Experiment gives Sr3Al2O6 (Pa-3) a formation enthalpy of -3544.7 kJ/mol (298 K). With DFT (LDA), we obtain for tetragonal Sr3Al2O6 (I4/mmm) a ΔHf of -3.34 eV/atom.
Calculations on hexagonal LaAg2Al3 (P6/mmm) with DFT-PBEsol yield a ΔHf of -0.41 eV/atom.